Computed values

| Crystal | Space group | Theory | Remark | ΔE_f [eV per atom] | measured |
|---|---|---|---|---|---|
| ZnNaGe | P4/nmm | PET-OMat-S (machine-learned potential) | - | -0.10 | - |
| RuIrPtCu | P3m1 | DFT (r2SCAN) | - | 0.06 | - |
| SnGe4C | I-4m2 | PET-OMAD-S (machine-learned potential) | - | 0.45 | - |
| Li8I7Cl | Fm-3m | DFT (r2SCAN) | - | -1.55 | - |
| Ga2InPAs2 | I-4m2 | PET-OMat-S (machine-learned potential) | - | -0.29 | - |
| KSnP | P63/mmc | rSCAN | doubtful: it includes the strain energy of another functional's geometry | -0.11 | - |
| Nb2CAs MAX phase | P63/mmc | DFT (PBE) | - | -0.72 | - |
| TiTaNb2 | Fm-3m | DFT (r2SCAN) | - | 0.05 | - |
| AlSc2N3 | I4/mmm | LAK | doubtful: it includes the strain energy of another functional's geometry | -1.71 | - |
| V3Ta | Fm-3m | DFT (PBE) | - | 0.04 | - |
| TiVC | R3m | DFT (r2SCAN) | - | -0.63 | - |
| WZrC2 | P-6m2 | DFT (PBE) | doubtful: it includes the strain energy of another functional's geometry | -0.43 | - |
| Sc4Sb3P | Pm-3m | LAK | doubtful: it includes the strain energy of another functional's geometry | -0.95 | - |
| NaS4I | I41/amd | LAK | - | -0.16 | - |
| CaSi2 | I4/mmm | rev-vdW-DF2 | - | 0.01 | CaSi2 (C12, R-3m): formation enthalpy -151 kJ/mol (298 K) |
| GaCaSiH | P3m1 | DFT (PBEsol) | - | -0.43 | - |